formula	case	method	P-H distance (bond that the reaction breaks) [Å]	P-H Mayer bond order (bond that the reaction breaks)	Rh-P distance (bond that the reaction forms) [Å]	Rh-P Mayer bond order (bond that the reaction forms)	Rh-H distance (bond that the reaction forms) [Å]	Rh-H Mayer bond order (bond that the reaction forms)
the reactant complex of the gas-phase oxidative addition Rh(CH2CHCH2)(CO)2 + PH3 → RhH(CH2CHCH2)(PH2)(CO)2	singlet	ωB97X-D3(BJ)	1.42	0.95	2.35	0.68	3.26	0.00